Q: What does transition-state theory on optB88-vdW//r²SCAN+rVV10 give for the reaction Ru(tmm)(CO)3 → Ru(tmm)(CO)2* + CO (Ru(tmm)(CO)3 = tricarbonyl(trimethylenemethane)ruthenium) at a full inhibitor layer of (dimethylamino)trimethylsilane (bound by SiMe3(NMe2) → SiC3H9* + C2H6N*; 0.8 per nm²) on clean, unfunctionalized surface of amorphous HfO2 (1.19 nm² cell, gas at 10 Pa) (remark: not checked against measurements; one patch of a glass that a learned potential made; with estimated vibrations)?
A: The log10(net TOF / s⁻¹) at 150 °C, without competing reactions is -7.6, the log10(net TOF / s⁻¹) at 250 °C, without competing reactions is -6.1 and the log10(net TOF / s⁻¹) at 350 °C, without competing reactions is -5.2.

Task: estimate the transition-state theory on optB88-vdW//r²SCAN+rVV10 result for the reaction O-H* + AlHMe2 → O-AlHMe* + CH4 (AlHMe2 = hydridodimethylaluminium) at a full inhibitor layer of (dimethylamino)trimethylsilane (bound by SiMe3(NMe2) + H* → SiC3H9* + C2H7N; 2.8 per nm²), less one molecule per cell, on amorphous SiO2 with 4.1 OH/nm² (1.45 nm² cell, gas at 10 Pa) (remark: not checked against measurements; one patch of a glass that a learned potential made; the slab has a lower form; with estimated vibrations).
Answer: log10(net TOF / s⁻¹) at 150 °C, without competing reactions 2.3, log10(net TOF / s⁻¹) at 250 °C, without competing reactions 1.5 and log10(net TOF / s⁻¹) at 350 °C, without competing reactions 1.1

Task: estimate the transition-state theory on optB88-vdW//r²SCAN+rVV10 result for the reaction [C3H7O]* + Ru(tmm)(CO)3 → [C3H7O]Ru(tmm)(CO)2* + CO (Ru(tmm)(CO)3 = tricarbonyl(trimethylenemethane)ruthenium) at a full inhibitor layer of isopropanol (bound by iPrOH → C3H7O* + ½ H2; 5.0 per nm²), less one molecule per cell, on bare (100) face of TiN (1.78 nm² cell, gas at 10 Pa) (remark: not checked against measurements; from a constrained structure, not a true saddle; its electronic state is in doubt; other bonds change too; the final products' energy is unknown; with estimated vibrations).
Answer: log10(net TOF / s⁻¹) at 150 °C, without competing reactions -38.9, log10(net TOF / s⁻¹) at 250 °C, without competing reactions -31.9 and log10(net TOF / s⁻¹) at 350 °C, without competing reactions -27.1

Q: What does transition-state theory on rev-vdW-DF2//r²SCAN+rVV10 give for the reaction Hf(NMe2)4 → Hf(NMe2)3* + NMe2* (Hf(NMe2)4 = tetrakis(dimethylamido)hafnium) at a full inhibitor layer of diethyl disulfide (bound by Et2S2 → 2 C2H5S*; 2.7 per nm²), less one molecule per cell, on W(110) (clean surface) (1.48 nm² cell, gas at 10 Pa) (remark: not checked against measurements; an unconfirmed saddle; the inhibitors move aside, over an unknown barrier; the product can fall back, so it assumes a further step that takes 1 s; the reference layer relaxed to a lower form; with estimated vibrations)?
A: The log10(net TOF / s⁻¹) at 150 °C, without competing reactions is -15.6, the log10(net TOF / s⁻¹) at 250 °C, without competing reactions is -16.4 and the log10(net TOF / s⁻¹) at 350 °C, without competing reactions is -16.9.